{"compound": "bare W(110)", "system": "intact adsorbed NF3, coverage 0.88 per nm²", "method": "r²SCAN on r²SCAN+rVV10 geometries", "remark": "at best metastable, as a reacted form is lower", "work function with the adsorbate [eV]": 4.72}
{"compound": "bare cubic TaN(100), distorted", "system": "reacted SiCl2 (split into ClSi (on N and Ta) and Cl (on Ta)), coverage 0.65 per nm²", "method": "r²SCAN on r²SCAN+rVV10 geometries", "remark": "the thin slab distorts; the surface is metastable, as it has a lower form; includes a rearrangement of the slab; other products may be lower", "work function with the adsorbate [eV]": 3.98}